DFT results

## Y3RhTe4 (yttrium rhodium telluride) (space group Cc)
r²SCAN+rVV10 results
modulus of elasticity in shear: 35 GPa
E-modulus: 89 GPa